[PBEsol on HSE06 geometries] 4H-SiC [P63mc], Al on Si's site next to Ge on Si's site, 4H polytype, charge 0, spin 1/2, on the hexagonal site of Si and the hexagonal site of Si, about C1 symmetry, nucleus: Ge with 4 C at 1.95 to 1.98 Å, part of the defect, 4.84 Å from the atom with the most spin (remark: probably depends on the cell's size; the isotropic part lacks core polarization): ⁷³Ge isotropic HF parameter a = 4.27 MHz, ⁷³Ge anisotropic hf coupling A_aniso (A∥ = A_iso + 2A_aniso) = -1.10 MHz
[r²SCAN] cubic diamond (C), Si-vacancy complex (Si_C–Vac_C), net spin 1 μB at charge -1 and 0 μB at charge -2 (remark: such energies were too low in their lab check): Eem^vert (e⁻ capture, initial q = -1) = 2.40 eV, vertical absorption energy for exciting an electron from the defect at charge -2 to the conduction band = 2.49 eV, vertical emission energy for radiative capture of a hole by the defect in charge state -2 = 1.87 eV, vertical valence-band-to-defect transition energy, initial charge -1 = 1.96 eV
[r2SCAN ΔSCF on r2SCAN+rVV10 geometries] (-111)-oriented monoclinic HfO2 after surface hydroxylation (2.3 × 10¹⁴ terminal and 2.3 × 10¹⁴ bridging OH groups/cm²), surface Hf atom (bonded to 6 O, and to Cl of the adsorbate; 1.9 Å below the adsorbate-free surface's top heavy atom; one of 2 alike) beside the adsorbed product of the step O-MoCl4* + H2O → O-MoCl3(OH)* + HCl (earlier: MoCl5 binds at O-H and loses Cl as HCl), coverage 0.76 per nm² (remark: its lab check passed, but had no case like this; its calibration, in a metal, may not carry over; the product may have lower forms; less sure for a transition metal in a compound): binding energy Eb of the hafnium 4f7/2 level with respect to the vacuum level of the surface without adsorbates (calibrated to one measured line) = 21.43 eV
[r²SCAN] Si dangling bond (backed by three Si) with B in place of the Si near the interface of SiO2 on Si0.75Ge0.25(001) strained to Si, 0.8 Å into the Si0.75Ge0.25 from interface 2 (remark: one site in one model; shallow levels aren't counted): q(EF = E_VBM), Si0.75Ge0.25 = 0.00 e, stable charge state for the Fermi level at the Si0.75Ge0.25 conduction band minimum = -1 e
[GGA-PBEsol] bare Mo(110), band of the C-H stretch of CH bonded to two C and O (one mode per cell) at the reacting site after the step AlMe2(OiPr) → AlMe(OiPr)* + Me*, 1.1 nm² cell (remark: not checked against measurements; the product may have lower forms): surface-normal component of the infrared intensity per cell = 18 km/mol
[RPBE] a perfect crystal of hcp Ru, pulled normal to (10-13) at 0 K with the lateral lattice held and no shear, in its smallest cell, which allows no slip, tension positive: normal stress at 13.5% strain = 34.1 GPa, normal stress at 15% strain = 32.5 GPa, normal stress at 18% strain = 30.5 GPa, normal stress at 21% strain = 29.2 GPa
[HSE] O at an interstitial site near the interface between HfO2/SiO2 and strained Si0.5Ge0.5(001) (in-plane lattice parameter of Si), 0.8 Å into the amorphous SiO2 from interface 1, the upper (001) face of Si0.5Ge0.5 against SiO2, bonded to 2 Si at charge 0, bonded to 2 Si at charge -2 (remark: one site in one model; its rebonding leaves an atom further out short of a bond): net spin moment, q = 0 = 0.00 μ_B, nearest-neighbour distance of the O atom (O–Si), q = 0 = 1.638 Å, q_IAO(O), charge state 0 = -0.92 e
[HSE06 (relaxed in HSE06)] interstitial O in amorphous InGaZnO4 of low density (4.75 g/cm³), at a site where it rests at charge 0 as a peroxide ion, with O bonded to In at 2.17 Å, In at 2.25 Å, and O bonded to Zn at 2.09 Å, In at 2.16 Å (remark: a learned potential made the glass; not checked against measurements, and a related check on crystals missed; one site in one model; includes a lasting rearrangement of the glass): defect correlation energy U_eff = -1.09 eV
[r2SCAN+rVV10] clean (110) surface of GaP, reaction Bi (adatom) + P (top layer) → Bi (top layer) + P (adatom) (incorporation of an adatom), 1.25 nm² cell (remark: not checked against measurements): reaction energy for incorporation (negative = exothermic) = 0.90 eV
[r²SCAN] H interstitial in an amorphous Sn-Zn mixed oxide (Sn:Zn = 1:1 by moles of metal), charge -1, as a hydroxyl whose O is bonded to Zn at 1.95 Å, Sn at 2.17 Å, with the next O 1.67 Å from H (remark: a learned potential made the glass; this method's wavenumbers just missed their lab check): harmonic ν(O-H) = 3110 cm-1, d_O-H = 0.995 Å, Bader charge of the hydrogen atom = 0.62 e
[PBEsol on rescaled r2SCAN geometries] W [Pm-3n], Br trapped at a vacancy, the lowest of the inequivalent W sites, Br next to 10 W (remark: not checked against measurements): interstitial Br–vacancy binding energy without zero-point correction (positive = attractive) = 7.89 eV, zero-point-corrected vacancy binding energy E_bind of interstitial Br (ZPE from r2SCAN, positive when binding is favorable) = 7.92 eV
[DD-PBE0 on HSE06 geometries] 2H-AlN, Si–Ti defect pair (Si_Al–Ti_Al), charge +1, spin 1/2, about C1 symmetry, nucleus: Ti with 4 N at 1.95 to 2.06 Å, part of the defect and with the most spin (remark: not checked against measurements): CQ(⁴⁷Ti) = 35.0 MHz